First-principles data

r2SCAN ΔSCF on r2SCAN+rVV10 geometries run on TiSi2(001) (Strukturbericht C54, clean surface), C atom (in C9H17N2Zr; bonded to H, 2 C and Zr; one of 5 alike) of reacted ZrCp(NMe2)3 (split into C9H17N2Zr (on Si and Ti) and C2H6N (on Ti)), at a coverage of 0.64/nm² (remark: not checked against measurements; the thin slab distorts; the surface is metastable, as it has a lower form; other products may be lower) finished: initial-state part of the C 1s shift (relative to C bonded to H, 2 C and Zr in gaseous ZrCp(NMe2)3, after adding the adsorbate-free surface's work function) = 0.55 eV
r2SCAN ΔSCF on r2SCAN+rVV10 geometries run on amorphous HfO2 surface at a coverage of 6.7 OH per nm², Hf atom (in Cl2Hf; bonded to 2 Cl, and to 4 O of the surface) of the adsorbed product of the step O-H* + O-HfCl3* → (O)2HfCl2* + HCl (earlier: HfCl4 binds at O-H and loses Cl as HCl), at a coverage of 0.84/nm² (remark: its lab check passed, but had no case like this; one small patch, and a learned potential made the glass; the product may have lower forms; less sure for a transition metal in a compound) finished: Hf 4f7/2 core-level shift with respect to the substrate line = 0.50 eV, initial-state component of the Hf 4f7/2 binding energy shift with respect to the substrate line = 0.26 eV, final-state (screening) contribution to the Hf 4f7/2 binding energy shift from the substrate line = 0.24 eV
HSE06 run on O_i point defect near the interface of a-Al2O3 on a-In3GaZn2O8, 2.9 Å into the amorphous Al2O3 from interface 2, bonded to 2 Al + 1 In at charge +2, bonded to 2 Al + 1 Zn at charge -2, Fermi level at the VBM of amorphous In3GaZn2O8, against O2 molecules (remark: one site in one model; includes a wider rearrangement of the stack; the defect moves or rebonds away from this site; its depth differs with its charge; not checked against measurements) finished: defect formation energy E_f for q = +2 = -0.45 eV
r2SCAN on r2SCAN+rVV10 geometries run on bare (110) face of InP, C atom (in CH3; bonded to 3 H, and to In of the surface) of the adsorbed product of the step AlMe3 → AlMe2* + Me*, at a coverage of 0.68/nm² (remark: the product may have lower forms) finished: atoms-in-molecules (AIM) charge on C in the ground state = -0.28 e, Bader atomic charge q(C) in the core-hole final state, hole charge counted = -1.21 e, change in adsorbate Bader electron population from the ground state to the core-hole state (overestimates electron transfer) = 0.44
PBEsol ΔSCF on r2SCAN geometries run on 3C-GaP, P vacancy (V_{P}), charge -3, atom: Ga with 3 P at 2.42 to 2.57 Å and 2 Ga at 2.84 Å, 1.8 Å from the defect (remark: such values missed their lab check, which had only other elements; metastable, as the same atoms form a lower defect; one k-point can split like atoms by about 0.3 eV) finished: EB(Ga 2p) − EB(Ga 2p, perfect crystal) = -1.56 eV
HSE06 run on regular Si-Si bond with added N near the SiO2/Si(001) interface (model 3), 1.6 Å from interface 1 on the Si side (remark: one site in one model; its rebonding leaves an atom further out short of a bond; this method missed its lab check) finished: one third of the trace of the 29Si hyperfine tensor A, atom with the most spin, charge state 0 = -324.3 MHz
r2SCAN ΔSCF on r2SCAN+rVV10 geometries run on low-cristobalite SiO2 (101) facet terminated by single silanols at 4.9/nm², In atom (in CH5InN; bonded to N and C, and to 2 O of the surface) of the adsorbed product of the step O-InMe2* + NH3 → O-InMe(NH2)* + CH4 (earlier: InMe3 binds at O-H and loses Me as CH4), at a coverage of 0.61/nm² (remark: its lab check passed, but had no case like this; its calibration, in a metal, may not carry over; the product may have lower forms) finished: In 3d5/2 core-level binding energy (CLBE, from the surface's pre-adsorption vacuum level, aligned to one measured peak) = 451.15 eV
LAK on r2SCAN geometries run on amorphous In-Ga-Zn-O (In:Ga:Zn = 1:1:4), Ga atom (bonded to 4 O; 2.71 Å from the defect) at an O vacancy (charge +2; the missing O was bonded to 2 In and 2 Zn; nearest metals Zn at 2.2 Å, Zn at 2.2 Å, Ga at 2.7 Å, In at 2.8 Å and In at 2.9 Å) (remark: such values missed their lab check; a learned potential made the glass) finished: C_Q(⁷¹Ga) = 13.8 MHz
CCSD(T)//ωB97X-D3(BJ) run on gaseous WO3, name: tungsten trioxide finished: adiabatic electron affinity (AEA) = 3.44 eV
transition-state theory on HSE06-D3(BJ)//r2SCAN+rVV10 run on H-terminated Ge(001)-(2×1) except at the reaction site, reaction Si3H8(g) → Si2H5* + SiH3* (dissociative adsorption; Si2H5 goes to the Ge atom and SiH3 to the Sn atom) at the two atoms of one dimer (bare Ge and bare Sn), 2.56 nm² slab cell (remark: r2SCAN+rVV10 missed its lab check on barriers; one fragment hasn't reached its own site) finished: log rate (base 10, s⁻¹ per free site) with the gas at 1 Torr as the initial state, at 300 °C = 3.8, log rate (base 10, s⁻¹ per free site) with the gas at 1 Torr as the initial state, at 400 °C = 3.3, log rate (base 10, s⁻¹ per free site) with the gas at 1 Torr as the initial state, at 500 °C = 2.9, log10 of the rate constant in s⁻¹ from the adsorbed state at 300 °C = 8.9, log10 of the rate constant in s⁻¹ from the adsorbed state at 400 °C = 9.4, log10 of the rate constant in s⁻¹ from the adsorbed state at 500 °C = 9.7
harmonic transition-state theory on RPBE//rev-vdW-DF2 run on reaction CNH* → NH* + C* on Al/Cu-terminated η2-CuAl(001) (axes b < c < a) (remark: the surface itself rearranges) finished: log10(kf/s⁻¹) at 200 °C = 1.1, log10(kf/s⁻¹) at 300 °C = 3.3, log10(kf/s⁻¹) at 400 °C = 4.7, log10 of the reverse rate coefficient in s⁻¹ per surface site at 300 °C, for unit coverages of the reacting species = -0.3
PBEsol (partly with r2SCAN force constants) + T-matrix and Boltzmann transport run on bixbyite In2O3 (space group Ia-3, no. 206), substitutional Cr on the In site (Cr_{In}), In site with C2 symmetry, neutral charge state, 3 unpaired electrons, defect concentration 1×10²⁰ cm⁻³ (remark: the same calculation in r2SCAN missed its lab check; leaves out scattering by the defect's spin or reorientation; sensitive to a small gap between the defect's levels) finished: mean rate of pure mass-difference scattering of phonons by defects at 0.5 THz = 0.0050 ns⁻¹, mean rate of pure mass-difference scattering of phonons by defects at 1 THz = 0.077 ns⁻¹, mean rate of pure mass-difference scattering of phonons by defects at 1.5 THz = 0.38 ns⁻¹, mean rate of pure mass-difference scattering of phonons by defects at 2 THz = 1.2 ns⁻¹, mean rate of pure mass-difference scattering of phonons by defects at 3 THz = 6.3 ns⁻¹, mean rate of pure mass-difference scattering of phonons by defects at 4 THz = 23 ns⁻¹
r2SCAN+rVV10 run on rock salt-type ZnO:Li,Y (25% Li, 25% Y, relative to all cations), 0 GPa, Zn24Li12Y12O48 quasirandom supercell, single configuration (remark: the same calculation in HSE06 missed its lab check) finished: computed bandgap energy (counting any defect levels) = 2.9 eV
r2SCAN run on β-Ga2O3 (space group C2/m), F on O's site next to a vacancy of Ga, on the Ga site with 4 O neighbours at a mean 1.84 Å and the O site with 3 Ga neighbours at a mean 1.91 Å, net spin 2 μB at charge 0 and 1 μB at charge -1 (remark: such energies were too low in their lab check) finished: vertical emission energy for radiative electron capture at charge state 0 = 1.51 eV
transition-state theory with Eckart tunneling on ωB97M-V//ωB97X-D3(BJ) run on abstraction reaction SiCl(CH3)3 + CH3 → Si(CH3)3 + CH3Cl in the gas phase finished: log10 of the bimolecular rate constant in cm³/(molecule·s) at 100 °C (high-pressure limit) = -36.1, log10 of the bimolecular rate constant in cm³/(molecule·s) at 200 °C (high-pressure limit) = -31.1, log10 of the bimolecular rate constant in cm³/(molecule·s) at 300 °C (high-pressure limit) = -27.9, log10 of the bimolecular rate constant in cm³/(molecule·s) at 400 °C (high-pressure limit) = -25.6
r2SCAN+rVV10 run on Si(100)-p(2×2) + 0.8 S/nm², adsorbed on the bare buckled-dimer surface, lateral cell area of 1.18 nm² finished: Bader charge state (average net charge) of newly added S attached to 2 Si = -1.26 e, d_S-Si (avg.), added S bound to 2 Si = 2.169 Å
HSE06 on r2SCAN geometries run on amorphous In-Ga-Zn-O (In:Ga:Zn = 5:1:3), O atom (of a hydroxyl; neighbours In at 2.18 Å (which has 5 O), In at 2.20 Å (6 O), Zn at 2.38 Å (5 O); H at 0.998 Å; 1.0 Å from the defect) at interstitial H (charge +1; as a hydroxyl; nearest metals Zn at 2.4 Å, Ga at 2.4 Å, In at 2.4 Å, In at 2.5 Å and Zn at 2.6 Å) (remark: such values missed their lab check; a learned potential made the glass) finished: NQCC C_Q for ¹⁷O = -3.96 MHz, ηQ = 0.73
DD-RSH-CAM run on sphalerite SeZn, substitutional Ba on the Zn site (Ba_{Zn}) (remark: a charge may not be stable) finished: trap level Et − Ev (+2/+1) = 0.46 eV, trap depth Ec − Et (+2/+1) = 2.63 eV, trap level Et − Ev (+1/0) = 0.51 eV, trap depth Ec − Et (+1/0) = 2.57 eV
r2SCAN run on amorphous indium-gallium oxide (1:2 In:Ga), O atom (bonded to 2 In and 1 Ga at 1.85 to 2.09 Å), quenched, defect-free, sample ID 8 (remark: such values missed their lab check; a learned potential made the glass) finished: NQCC C_Q for ¹⁷O = 5.89 MHz, ηQ = 0.37
HSE06 run on 3C-CSi (space group F-43m, no. 216), substitutional B on the Si site complexed with substitutional B on the Si site (B_{Si}–B_{Si}), 3C polytype, charge -1, spin 1/2, about Cs symmetry, nucleus: Si with 4 C at 1.88 to 1.90 Å, 4.92 Å from the atom with the most spin, mean of 2 alike (remark: the isotropic part lacks core polarization) finished: isotropic ²⁹Si hyperfine parameter A_iso = -9.89 MHz, ²⁹Si dipolar hyperfine coupling T (A∥ = a_iso + 2T) = -2.18 MHz
r2SCAN+rVV10 run on Cl substituting for Al at the coincidence interface of NiAl(110) with two sheets of graphene, one solute atom per 1.04 nm², matched at 9:20 surface cells, rotated by 30°, graphene strained by 0.8% and -1.2% (remark: not checked against measurements; an idealized interface, with no sites tried inside the graphene) finished: energy to move a solute from a substitutional site in bulk NiAl to the NiAl fracture surface (negative if bound) = -3.82 eV
PBEsol on r2SCAN geometries run on Pt/a-Al2O3/Pt junction with (111)-oriented electrodes, model's 64 O atoms bonded to three Al in the amorphous Al2O3 in a stack (remark: atoms' shifts narrowly missed their lab check; one small model of the interface; the shift's zero is unsure by a few tenths of an eV) finished: mean initial-state ΔEB(O 1s) relative to the mean EB at 3–5.5 Å from the metal in amorphous Al2O3 = 0.24 eV, minimum initial-state O 1s core-level shift relative to the mean line in amorphous Al2O3 3 to 5.5 Å from the metal = -0.92 eV, highest O 1s binding energy shift without final-state screening, with zero at the mean line in amorphous Al2O3 at a distance of 3 to 5.5 Å from the metal = 0.97 eV
r2SCAN ΔSCF on r2SCAN+rVV10 geometries run on a-Si2N2O with 1.7 NH2/nm², 3.4 OH/nm² and 3.4 NH/nm², Al atom (bonded to 2 C and Cl, and to O of the surface) of intact adsorbed AlMe2Cl, at a coverage of 0.85/nm² (remark: its lab check passed, but had no case like this; one small patch, and a learned potential made the glass; the surface is metastable, as it has a lower form; its calibration, in a metal, may not carry over) finished: Al 2p3/2 core-level binding energy (CLBE, from the surface's pre-adsorption vacuum level, aligned to one measured peak) = 78.45 eV
PBEsol on r2SCAN geometries run on tantalum carbide (Ta2C) (space group P-3m1, no. 164), substitutional Sn on the C site (Sn_{C}) (remark: not checked against measurements) finished: solution energy of Sn relative to bulk Sn and diamond = 9.16 eV
harmonic transition-state theory on RPBE//rev-vdW-DF2 run on reaction Ni(tmeda)(C2H5)Cl* → Ni(tmeda)Cl* + C2H5* on Al-terminated Ni2Al3(10-11), tmeda: tetramethylethylenediamine (remark: a bond is so stretched that an adsorbate may be little more than its pieces; a pose with a barely broken bond is lower) finished: log10(kf/s⁻¹) at 200 °C = 9.6, log10(kf/s⁻¹) at 300 °C = 10.1, log10(kf/s⁻¹) at 400 °C = 10.6
transition-state theory with Eckart tunneling on ωB97M-V//ωB97X-D3(BJ) run on gas-phase abstraction Ti(CH3CH(CH3)O)4 + H → Ti(CH3CH(CH3)O)3(CH3C(CH3)O) + H2 (remark: not checked against measurements) finished: log10 of the bimolecular rate constant in cm³/(molecule·s) at 100 °C (high-pressure limit) = -12.4, log10 of the bimolecular rate constant in cm³/(molecule·s) at 200 °C (high-pressure limit) = -12.0, log10 of the bimolecular rate constant in cm³/(molecule·s) at 300 °C (high-pressure limit) = -11.7, log10 of the bimolecular rate constant in cm³/(molecule·s) at 400 °C (high-pressure limit) = -11.5
optB86b-vdW on r2SCAN geometries run on niobium silicide (NbSi2) (space group P6_222, no. 180), Ni diffusing by the vacancy mechanism, substitutional on the Si site, paired with a Si vacancy, chemical potentials limited by the elemental phases or spontaneous vacancy formation, competing compounds neglected (remark: the same calculation in r2SCAN missed its lab check; diffusion in real samples may be far faster) finished: Ea for diffusion, equilibrium cv, Nb-rich = 2.42 eV, Ea for diffusion, equilibrium cv, Si-rich = 3.22 eV
DD-PBE0 on HSE06 geometries run on wurtzite AlN (space group P6_3mc, no. 186), substitutional Cr on the Al site (Cr_{Al}), charge +1, spin 1, about C3v symmetry, nucleus: Al with 4 N at 1.88 to 1.93 Å, 3.11 Å from the atom with the most spin, mean of 3 alike (remark: the isotropic part lacks core polarization) finished: a_iso(²⁷Al) = 5.54 MHz, axial part b of the aluminum-27 hyperfine interaction (A∥ = A_iso + 2b) = 0.91 MHz
harmonic transition-state theory on optB88-vdW//rev-vdW-DF2 run on SiCl3OH(ads) → SiCl3(ads) + OH(ads) on Mo/Si-terminated t-MoSi2(110) (remark: the same calculation in rev-vdW-DF2 missed its lab check on barriers) finished: log10(kf/s⁻¹) at 200 °C = 2.6, log10(kf/s⁻¹) at 300 °C = 4.3, log10(kf/s⁻¹) at 400 °C = 5.5, log10 of the reverse rate coefficient in s⁻¹ per surface site at 300 °C, for unit coverages of the reacting species = 6.8, log10 of the reactive sticking probability at 300 °C = 0.0
optB88-vdW//rev-vdW-DF2 run on CH3CH2CH2CH* → CH3CH2CH2C* + H* on Al/Cu-terminated θ-CuAl2(101) (remark: the same calculation in rev-vdW-DF2 missed its lab check) finished: activation energy (Ea) relative to the adsorbed reactant state = 1.19 eV
HSE06 ΔSCF run on pseudomorphic Si0.5Ge0.5 on Si(001), Ge atom (bonded to 3 Si at 2.40 to 2.55 Å; 2.1 Å from the defect's centre; 7.7 Å into the Si0.5Ge0.5 from the other interface) at a Si vacancy (charge 0; 7.7 Å into the Si0.5Ge0.5 from the interface) in a stack (remark: atoms' shifts narrowly missed their lab check; one small model of the interface) finished: Ge 2p binding energy minus its average over interior sites of the Si0.5Ge0.5 without the defect = -0.09 eV
PBEsol ΔSCF on HSE06 geometries run on orthorhombic Hf0.5Zr0.5O2(100)/amorphous SiO2 stack, O atom (bonded to 2 Zr at 2.12 to 2.29 Å and 2 Hf at 2.16 to 2.18 Å; 2.5 Å from the defect's centre; 5.2 Å into the orthorhombic Hf0.5Zr0.5O2 from the interface) at an O vacancy (charge 0; 4.5 Å into the orthorhombic Hf0.5Zr0.5O2 from the interface) in a stack (remark: atoms' shifts narrowly missed their lab check; one small model of the interface; the alloy is an ordered stand-in) finished: O 1s binding-energy shift relative to the defect-free orthorhombic Hf0.5Zr0.5O2 mean line = 0.38 eV, initial-state component of the O 1s BE shift with respect to the mean line in undefected orthorhombic Hf0.5Zr0.5O2 = 0.45 eV, screening part of the O 1s XPS chemical shift, measured from the mean line position within the orthorhombic Hf0.5Zr0.5O2 with the defect absent = -0.07 eV